Computed values

## CSe2 [Pa-3, No. 205], P = 6 GPa
rev-vdW-DF2 results
calculated lowest direct bandgap: 1.742 eV